{"compound": "Ge2HfSnO6", "space_group": "P4/mmm, no. 123", "method": "PBE", "remark": "doubtful", "hole effective mass (harmonic mean over directions) [mₑ]": 1.618}